Calculated properties

* stannite CZTSe, gold-on-copper substitution, 1 out of 8: HSE06 hybrid DFT (remark: doubtful: it includes the strain energy of another functional's geometry) substitution energy 0.93 eV
* tetragonal LiGaO2 (lithium gallium oxide) (I-42d), (110) slab, 7.9 Å thick layer: DFT (PBEsol) ionization potential 6.31 eV